Computed values

Ru3Pd3Ge2Si in P-6 | PET-OMAD-S (machine-learned potential) | ΔHf -0.27 eV atom⁻¹
SrRu2S4O2 in C2, +2% biaxial strain in the (001) plane | MACE-MPA-0 (machine-learned potential) (remark: doubtful: it relaxed to a cell whose proportions differ from the given one's by over 8%) | V/N 19.3 Å3/atom
L12 Pt3V, uniaxial strain ∥ [111]: -2% | r²SCAN+SOC | electronic density of states near the Fermi level (within about 0.2 eV) 0.929 states/eV per atom | largest local magnetic moment (spin contribution) 1.673 μ_B | max. abs. orbital moment on a single atom 0.045 μ_B; vs lab value: unstrained Pt3V (phase not stated): ordered moment 1 μB (for V, 1.7 K, atomically ordered)
Ru2GaAl in Fm-3m, on the lattice of Co2GaAl | r²SCAN | EPC constant λ 0.305 | electron MFP at room temperature 11.15 nm